First-principles data

When Al$_2$Cu$_2$FeIn$_2$ in #22 is calculated with PET-OMat-S (machine-learned potential), the FeCu$_2$Al$_4$–FeCu$_2$In$_4$ mixing energy (I4/mmm endmembers as reference) is 80.03 meV per atom.